Calculated properties

crystal & theory & remark & energy at the lower step edge relative to the terrace [eV] \\
\hline
a single Au adatom at a close-packed step of Ni(100) & RPBE & - & -0.206 \\
one Zn adatom at the triangular-microfaceted B step of the Cu(111) surface & r²SCAN+rVV10 & - & -0.639 \\
one Nb adatom at the triangular-microfaceted B step of the Rh(111) surface & GGA-PBEsol & the adatom is metastable, as it's lower once it enters or rearranges the surface & -0.890 \\